Calculated properties

cadmium metaarsenate (CdAs2O6) (P-31m, trigonal), neutral O self-interstitial (O_i), 27-atom cell, from the pure elements | DFT (r2SCAN) (remark: doubtful: it includes the strain energy of another functional's geometry) | E_form: 2.32 eV
SnGeSi10 (Cm, monoclinic) | GFN1-xTB (tight binding) | average electron effective mass: 0.34 m0